Simulation summary

Within PET-OMat-S+D3(BJ) (machine-learned potential), a two-dimensional (2D) nanosheet of orthorhombic Sn2S3Se [Pmn2_1] (1 layer) is found to have a cleavage energy of 0.33 J/m2.